According to r2SCAN on HSE06 geometries, substitutional vanadium in diamond cubic Si (charge -1, spin 1, about Td symmetry, nucleus: V with 4 Si at 2.44 to 2.45 Å, part of the defect and with the most spin) (remark: not checked against measurements) has a ⁵¹V nuclear quadrupole coupling constant (NQCC) of 0.00 MHz.